We ran HSE06 on ordered Rb0.5K0.5GeH3 (Pm) and found that its computed E_g^dir is 3.235 eV, its isotropic shear modulus μ (Hill approximation) is 6.41 GPa, its Young's modulus E in the Hill approximation is 16.01 GPa, its Voigt-Reuss-Hill Poisson ratio ν_VRH is 0.250, its v_L (polycrystal) is 2.780 km/s and its transverse sound velocity v_t of the polycrystalline aggregate is 1.606 km/s.
We ran r2SCAN on Nb2RuCu3 (P63/mmc) (remark: without LO-TO splitting) and found that its highest Γ-point phonon frequency is 346 cm-1.